Calculated properties

NbMnNiAl in F-43m by DFT-r2SCAN → a 5.951 Å, theoretical density 7.359 g cm⁻³, average nearest-neighbor distance 2.577 Å, mean nearest-neighbour (NN) distance of aluminum for a coordination number of 8 2.577 Å
Sn6V6Y in P6/mmm by vdW-DF2 → DOS within ~0.4 eV of E_F 0.670 states/eV per atom